Within optB86b-vdW+U, a sheet of VOBr (remark: doubtful: the run may have ended in a false, metastable or unconverged electronic or spin state) is found to have a work function of 5.69 eV.
A sheet of TiVSnS6 was studied in r²SCAN, where its work function equals 5.98 eV.
Within LDA, a 2D sheet of Ga2Se2Te (remark: doubtful) is found to have a work function of 5.52 eV.
A 2D sheet of C (carbon) (uniaxial strain of -1% in the sheet plane, transverse to the shortest primitive vector) was studied in PBE, where its work function equals 4.38 eV.
Within PBE, a sheet of ZrSnS2Se2 (+1.2% biaxial strain in its plane) is found to have a work function of 6.04 eV.
Within PBE, a 2D sheet of ReTeSe is found to have a work function of 4.04 eV.
Within PBEsol, a 2D sheet of GeBi2Se4 (remark: doubtful) is found to have a work function of 4.86 eV.
A 2D sheet of TaWS4 (under an in-plane biaxial strain of -1.5%) was studied in LDA, where its work function equals 6.12 eV.
A 2D sheet of HfSnSe4 (using the HfSnS4 cell parameters) was studied in PBE, where its work function equals 5.54 eV.
A sheet of SnCrTe3 (on the lattice of GeCrTe3) was studied in PBEsol, where its work function equals 4.64 eV.
A 2D sheet of TaMoS4 (using the TaMoSe4 cell parameters) was studied in rev-vdW-DF2, where its work function equals 6.26 eV.
A 2D sheet of Ti3Se5S was studied in revPBE, where its work function equals 5.30 eV.
Within PBEsol, a 2D sheet of NbSSe (remark: doubtful) is found to have a work function of 5.87 eV.
Within PBE, a sheet of Mo2Ta2Se3Te5 (remark: doubtful) is found to have a work function of 4.67 eV.
A 2D sheet of CuCdAsBr was studied in PBE, where its work function equals 4.94 eV.
A 2D sheet of WTe2 (tungsten ditelluride) (uniaxial strain of +4% in the sheet plane, transverse to the shortest primitive vector) was studied in PBEsol, where its work function equals 4.45 eV.
A 2D sheet of ordered TiSe0.25S1.75 was studied in r²SCAN, where its work function equals 5.75 eV.
Within MS2, a 2D sheet of Zr2TeS2Se (remark: doubtful) is found to have a work function of 5.15 eV.
Within PBEsol, a 2D sheet of InCr2FeO4I4 (remark: not the ground state; doubtful) is found to have a work function of 5.11 eV.
A 2D sheet of NbTe2 (niobium ditelluride) was studied in PBEsol, where its work function equals 5.03 eV.
A 2D sheet of HfSnSe2Te2 (under an in-plane biaxial strain of +2.4%) was studied in PBE, where its work function equals 5.68 eV.
A sheet of VFeCl6 was studied in PBEsol, where its work function equals 6.15 eV.
Within r²SCAN+rVV10, a 2D sheet of VSe2 (vanadium diselenide) is found to have a work function of 5.38 eV.
Within PBEsol, a 2D sheet of Hf3ZrSe4Te4 (under an in-plane biaxial strain of -1.5%) is found to have a work function of 4.89 eV.